DFT results

When the (11-20) surface of Ag1 Co1 Cu2 (space group R3m) (t_film = 3.9 Å) is calculated with r2SCAN, the calculated bandgap is 0.0 eV.